Computed values

| Crystal | Space group | System | Theory | Remark | Result |
|---|---|---|---|---|---|
| amorphous InGaZnO4 (cooled at 3 K/ps) | - | O atom (bonded to 2 In, 1 Ga and 1 Zn; 3.23 Å from the defect) at an O vacancy (charge 0; the missing O was bonded to 1 Ga and 2 Zn; nearest metals Zn at 1.5 Å, Ga at 1.7 Å, Zn at 1.9 Å, Zn at 3.2 Å and Zn at 3.5 Å) | DFT (r2SCAN) | not checked against measurements; a learned potential made the glass; with the core hole its sign may differ | initial-state ΔBE(O 1s) vs. the O mean in the defect-free film -0.23 eV; O 1s binding energy shift in the initial-state approximation, relative to the same atom without the defect -0.09 eV |
| NH3 adsorbed on hydroxylated α-Al2O3(0001), with 5.1 terminal OH and 5.1 bridging OH per nm² | - | coverage 0.73 per nm², reacted: NH4 (with H from the surface, unbound) | RPBE-D3//r2SCAN+rVV10 | not checked against measurements; other products may be lower | energy of reactive adsorption from the gas phase, negative for exothermic adsorption -1.72 eV |
| Ru(0001) (clean surface) | - | Cl atom (bonded to 3 Ru of the surface) of the adsorbed product of the step MoCl5 → MoCl4* + Cl*, coverage = 0.99/nm2 | PBEsol ΔSCF on r2SCAN+rVV10 geometries | not checked against measurements; the product may have lower forms | Cl 2p3/2 binding energy shift relative to Cl bonded to H in gas-phase HCl (work function of the adsorbate-free surface added) -3.32 eV |
| 4-layer WSe₂ slab with the stacking sequence AbA-BaB-AbA-BaB | - | stacking written from the bottom layer up, anion sites capitalized | DFT (LDA) | not checked against measurements | average electrostatic potential at the atoms of layer 2 relative to those of layer 1 (layers numbered from the bottom) 13.1 mV; average electrostatic potential at the atoms of layer 3 relative to those of layer 2 (layers numbered from the bottom) 0.0 mV; average electrostatic potential at the atoms of layer 4 relative to those of layer 3 (layers numbered from the bottom) -13.1 mV |
| ordered Hf₀.₅Zr₀.₅O₂ | Cmmm, no. 65 | germanium substitutional on zirconium, μ_i = μ_i(pure element) for every species | rev-vdW-DF2 with HSE06 band edges | not checked against measurements | formation energy ΔE_f with the Fermi level at the center of the bandgap 6.05 eV; equilibrium charge state for a mid-gap Fermi level 0.00 e |
| gaseous Se(OEt)⁺ | - | triplet, cation of: ethoxoselenium | ωB97X-D3(BJ) | - | Hirshfeld charge on Se 0.71 e; Hirshfeld partial charge of the ethoxo group 0.29 e; net Hirshfeld spin population at the Se site 1.55; sum of Hirshfeld atomic spin populations over the ethoxide ligand 0.45 |
| hydroxylated monoclinic HfO₂(1̄11) surface (2.3 terminal OH/nm², 2.3 bridging OH/nm²) | - | Cl atom (in Cl3Zr; bonded to Zr, and to Hf of the surface; one of 2 alike) of reacted ZrCl4 (split into Cl3Zr (on Hf and O) and Cl (on Hf)), coverage = 0.76/nm2 | r2SCAN ΔSCF on r2SCAN+rVV10 geometries | not checked against measurements; other products may be lower | Cl 2p3/2 core-electron binding energy shift (ΔCEBE) relative to Cl bound to Zr in an isolated ZrCl₄ molecule -2.23 eV; Cl 2p3/2 BE shift, initial-state part (reference: Cl bonded to Zr in gas-phase ZrCl₄) -1.04 eV; final-state effect on the Cl 2p3/2 core-electron binding energy shift from Cl bonded to Zr in gaseous ZrCl₄ -1.19 eV |
| PF3 adsorbed on Ni/Si-terminated NiSi(111) | - | - | r2SCAN+rVV10//rev-vdW-DF2 | the same calculation in rev-vdW-DF2 missed its lab check on binding energies | harmonic ΔG_ads at 200 °C, 10 Pa 0.12 eV; harmonic ΔG_ads at 300 °C, 10 Pa 0.37 eV; harmonic ΔG_ads at 400 °C, 10 Pa 0.61 eV |
| amorphous SiO2 with one OH group to six Si (modelled as Si36O75H6) | - | one HCl molecule, at one cell's bottleneck, in a ring of 10 Si and 10 O atoms, centred 0.68 Å from the nearest atom of the undisturbed glass, closest contact H to O 1.56 Å, at the transition state | r2SCAN+rVV10 | the glass is a bond-switching model; the top is approximate, as no saddle converged | highest harmonic frequency from the guest-only partial Hessian 2180 cm-1; 2nd highest guest harmonic frequency in the frozen-host approximation 800 cm-1; 3rd highest guest harmonic frequency in the frozen-host approximation 610 cm-1; guest harm. vib. freq. (4th highest, glass fixed) 260 cm-1; guest harm. vib. freq. (5th highest, glass fixed) 190 cm-1 |
| Si-Si oxidation step for SiGe in aqueous H₂O₂ (cluster model: Si(GeH₃)₂(OH)-SiH₃) | - | 3 additional explicit water molecules, 1 M etchant, stepwise oxidation | LC-ωPBE-D3(BJ)/SMD//B3LYP-D4 | this method missed its lab check | Gibbs free energy of the reactant complex relative to the separated reactants at 25 °C 20.7 kJ mol⁻¹; ΔG(separated reactants → intermediate adduct) at 25 °C 85.7 kJ mol⁻¹; second transition-state free energy at 25 °C for silicon–oxygen bond formation with hydrogen transfer and cleavage of the Si–Si and O–O bonds, referenced to infinitely separated reactants 135.0 kJ mol⁻¹; free energy of the product complex with respect to the isolated reactants at 25 °C -490.7 kJ mol⁻¹ |
| bcc W(110) / one sheet of graphene / bcc W(110) junction | - | bottom to top, 8:11:8 surface-cell match, max strain 2%, close-packed rows of each layer rotated 11° then 11° from the layer below, zigzag rows for the sheet | r2SCAN + Landauer transport | this method missed its lab check on sharp joins of pure metals; an idealized interface; a layer is distorted or partly rebuilt | specific resistance 2.94 fΩ m²; mean electron reflection probability 70.5 %; area-normalised Landauer conductance, G/A 0.2397 ×10¹⁵ S/m² |
| bare W(110) slab | - | tetrakis(dimethylamido)zirconium adsorbed on a full inhibitor layer of aniline (bound by aniline → C6H6N* + ½ H2; 2.0 per nm²), less one molecule per cell,, slab cell with a surface area of 1.48 nm² | transition-state theory on rev-vdW-DF2//r2SCAN+rVV10 | not checked against measurements; with estimated vibrations | Arrhenius activation energy E_a,des for desorption of the intact molecule, T = 250 °C 2.28 eV; log10 of the molecular desorption rate constant in s⁻¹ at 150 °C -3.1; log10 of the molecular desorption rate constant in s⁻¹ at 250 °C 2.1; log10 of the molecular desorption rate constant in s⁻¹ at 350 °C 5.6 |
| amorphous ternary oxide containing indium and zinc in a mole ratio of 1 to 2 | - | O atom (neighbours Zn at 1.96 Å (which has 4 O), Zn at 1.97 Å (4 O), Zn at 2.01 Å (4 O), Zn at 2.02 Å (4 O); 2.6 Å from the defect) at interstitial H (charge 0; as H on metal; nearest metals Zn at 1.7 Å, In at 2.4 Å, Zn at 2.8 Å, In at 2.9 Å and Zn at 3.1 Å) | LAK on r2SCAN geometries | a learned potential made the glass; the structure isn't a minimum in HSE06; this form is never the stable one in HSE06 | Fermi contact coupling A_iso of ¹⁷O -28.3 MHz; smallest-magnitude ¹⁷O A-tensor principal component -12.4 MHz; ¹⁷O hyperfine principal value (intermediate in magnitude) -12.5 MHz; principal ¹⁷O hyperfine coupling constant of largest magnitude -60.0 MHz |
| beta-Si3N4 | P63/m | As on N's site, on the N site with 3 Si neighbours at a mean 1.74 Å, net spin 1 μB at charge -1 and 0 μB at charge -2, in a metastable form at charge -2 | DFT (r2SCAN) | one charge is never the lowest (negative U); this method missed its lab check | (-1/-2) level relative to the valence band maximum 4.50 eV; (-1/-2) level's depth below the conduction band minimum 0.49 eV |
| densified a-SiO₂ | - | reaction Si-O + HF → Si-F + H-O of one molecule with one Si-O bond, lowest value found among bonds of this type | rev-vdW-DF2 on r2SCAN+rVV10 geometries | barely checked against measurements; the glass is a bond-switching model; probably about 0.2 eV too low, to judge by coupled cluster on molecules | energy of the activated complex relative to the free gas and the bare glass 0.41 eV |
| Au cluster of 3 atoms on the Si(111) surface, each top Si site bearing a single CH₃ | - | lowest in energy among the heaped or upright isomers | r2SCAN+rVV10 | - | minimum Au-Au interatomic distance in the cluster 2.54 Å; nearest-neighbour distance to surface H 1.95 Å; Bader net charge on the supported cluster (positive = electron-deficient) -0.14 e; net Hirshfeld spin moment of the cluster 0.9 μB; cluster/support interaction energy with the isolated cluster kept at its adsorbed geometry (positive for attraction) 1.01 eV |
| aqueous conversion of C6H8O7 (singlet, protonated at alcohol O and carboxyl O ×3) to C6H8O7 (singlet, closed by a hydrogen bond from an acidic OH to another of its oxygens, protonated at alcohol O and carboxyl O ×3) | - | ligand, in any protonation state: citrate | ωB97M-V/SMD//B3LYP-D4 with no outer waters | not checked against measurements | standard free energy change ΔG° at 25 °C 4.2 kJ mol⁻¹ |
| cleavage of the SnH₂–CF₃ bond in gas-phase SnH₂(CF₃) | - | - | r2SCAN-D4//ωB97X-D3(BJ) | not checked against measurements | bond dissociation energy (BDE) at 0 K 1.65 eV |
| fluorinated beta-Ga₂O₃(010), 11.6 F/nm² | - | reaction Ga(OiPr)* + F* + iPrOH(g) → Ga(OiPr)2* + HF(g) at a top Ga atom (originally bonded to 3 F and 2 O), A = 1.37 nm² per surface cell | ωB97M-V//r2SCAN+rVV10 | not checked against measurements; a state may be metastable; the surface is metastable, as it has a lower form | reaction energy ΔE for taking up the ligand -0.12 eV |
| (110) bcc Mo/(001) B20 RhSi stack | - | sequence from the lowest layer up, 6:2 near-coincidence of surface cells, strains within 2.5%, 13° rotation between one crystal's close-packed rows and the next's | DFT-PBEsol | the same calculation in r2SCAN missed its lab check; an idealized interface | W_adh, RhSi on Mo 3.81 J/m^2 |
| Ag-Sc-Al compound Ag₂ScAl | Fm3̄m, no. 225 | single-crystalline, (001) top surface, I ∥ [110], specularity parameter p = 0 at all surfaces | r2SCAN + a Boltzmann size-effect model | not checked against measurements; its bulk resistivity comes from a calculation that missed its lab check | square-wire resistivity at 295 K and 5 nm linewidth 49.8 micro-ohm cm; square-wire resistivity at 295 K and 10 nm linewidth 32.7 micro-ohm cm; square-wire resistivity at 295 K and 20 nm linewidth 24.4 micro-ohm cm |
| formation of S₂⁺ by gas-phase elimination of atomic S from the rearranged molecular ion S₃⁺ | - | parent molecule: trisulfur | ωB97M-V//ωB97X-D3(BJ) | not checked against measurements | energy change on dissociation at 0 K 2.87 eV |
| monoclinic zirconium dioxide | P2₁/c, no. 14 | gold substitutional on zirconium | hybrid DFT (HSE06) | - | Au–O nearest-neighbour bond length for charge +1 1.95 Å; gold displacement from the lattice site in the +1 charge state 0.30 Å; Au–O nearest-neighbour bond length for charge -1 1.95 Å; gold displacement from the lattice site in the -1 charge state 0.79 Å; Au–O nearest-neighbour bond length for charge -2 2.05 Å; gold displacement from the lattice site in the -2 charge state 0.71 Å |
| H-covered Si(001)-2×1, with its top layer of Ge | - | reaction H* + H* → H2(g) (recombinative desorption; both atoms leave one Ge atom) with both atoms from the first of two neighbouring top atoms that aren't dimerised (GeH-H and GeH-H), lateral cell area of 2.36 nm² | transition-state theory on RPBE//r2SCAN+rVV10 | r2SCAN+rVV10 missed its lab check on barriers | log10[k(400 °C)/s⁻¹] 2.3; log10[k(600 °C)/s⁻¹] 4.9; log10[k(800 °C)/s⁻¹] 6.6; log10[k(1000 °C)/s⁻¹] 7.7 |
| a free-standing (101) film of 6 cation layers cut from tetragonal (P42/nmc) HfO2 | - | indexed on a 3.6 × 3.6 × 5.2 Å cell, bare, doped with 2 Sc for Hf and 1 O vacancy per 45 Å² cell, dopants in the outermost cation layer | r2SCAN+rVV10 | not checked against measurements; includes the doped film's leaving its phase | average effective coordination number of Sc 5.5; average nearest-neighbor bond length of Sc 2.149 Å; average net Bader charge per Sc atom 2.12 e; minimum Sc–Sc separation 3.49 Å; minimum Sc–oxygen vacancy separation 2.35 Å; mean change in the vectors of bonds distant from the dopant sites 0.49 Å |
| MoSi₂ (molybdenum disilicide) | I4/mmm, no. 139 | glide by [100] on the (010) slip plane, interplanar spacing 1.60 Å at the slip plane | PBEsol on r2SCAN geometries | not checked against measurements | unstable stacking fault energy γ_usf with relaxation only normal to the slip plane 2425 mJ/m² |
| gas-phase dissociative ionization e⁻ + 4-NCC6H4NH2 → C6H6N⁺ (SMILES Nc1cc[c]cc1) + CN + 2 e⁻ | - | parent molecule: 4-aminobenzonitrile | ωB97M-V//ωB97X-D3(BJ) | - | thermochemical onset at 0 K 13.74 eV |
| a-In–Ga–Zn–O with cation ratio In:Ga:Zn = 3:1:1 | - | O atom (bonded to 2 In and 2 Zn; 3.83 Å from the defect) at interstitial H (charge +1; as a hydroxyl; nearest metals In at 2.5 Å, Zn at 2.6 Å, In at 2.8 Å, In at 2.8 Å and Zn at 2.8 Å) | LAK on r2SCAN geometries | such values missed their lab check; a learned potential made the glass; includes a lasting rearrangement of the glass | oxygen-17 quadrupolar coupling C_Q 2.48 MHz |
| a-In–Ga–Zn–O with cation ratio In:Ga:Zn = 4:2:3 | - | O atom (neighbours In at 2.05 Å (which has 5 O), In at 2.06 Å (5 O), In at 2.14 Å (5 O); 2.54 Å from the defect) at an O vacancy holding one H (charge -1; as H on metal; the missing O was bonded to 3 In and 1 Zn; nearest metals In at 1.9 Å, In at 2.2 Å, In at 2.2 Å, In at 2.4 Å and Zn at 2.9 Å) | LAK on r2SCAN geometries | such values missed their lab check; a learned potential made the glass; it may ionize in a larger cell; metals trap two of the electrons, and in HSE06 such forms are almost never as stable as charge +1 | oxygen-17 quadrupolar coupling C_Q 2.77 MHz; electric field gradient asymmetry parameter 0.23 |
| pristine TiN(100) | - | reaction Hf(NMe2)4 → C8H23HfN4* + H* (by C-H scission, on the surface's metal atoms; Hf(NMe2)4 = tetrakis(dimethylamido)hafnium) at a full inhibitor layer of butanethiol (bound by BuSH → C4H9S* + ½ H2; 5.6 per nm²), less one molecule per cell,, slab cell with a surface area of 1.78 nm² | rev-vdW-DF2//r2SCAN+rVV10 | not checked against measurements; from a constrained structure, not a true saddle; its electronic state is in doubt; the reference layer relaxed to a lower form | transition-state energy relative to the adsorbed state 3.58 eV |
| 0.5 ML O(3-fold hollow)/Mo(110)-(2×1) | - | O atom (in C5MoO5; bonded to C; 3.4 Å above the adsorbate-free surface's top heavy atom) of reacted Mo(CO)6 (split into C5MoO5 (on Mo and O) and CO (on Mo)), coverage = 0.89/nm2 | RPBE ΔSCF on r2SCAN+rVV10 geometries | its lab check passed, but had no case like this; other products may be lower | oxygen 1s electron binding energy below the Fermi level after calibration against a single experimental peak 532.55 eV |
| 4H-SiC (P63mc) with Sb on 6.25% of the C sites (3.0×10²¹ cm⁻³) | - | periodic array of neutral dopants, site beside 4 Si (hexagonal), at the undoped r2SCAN lattice, site symmetry 3m, no spin-orbit coupling | TASK on r2SCAN geometries | not checked against measurements; another form is close in energy, and other methods may prefer it | magnetic moment per impurity atom 0.64 μB; Sb local moment 0.07 μB; contribution of Sb's neighbours to the magnetic moment 0.11 μB |